First-principles data

WC (tungsten carbide) (P-6m2, hexagonal), magnesium diffusion by exchange with a vacancy, on the W sublattice, in a pair with one W vacancy
functional: r2SCAN meta-GGA
QTAIM (Bader) net atomic charge of Mg at the saddle point: 1.64 e
magnetic moment of Mg at the transition state: 0.0 Bohr magnetons
relaxation volume at the saddle point: -0.4 Å³
minimum Mg-C distance at the transition state: 2.11 Å
minimum Mg-W distance at the transition state: 2.51 Å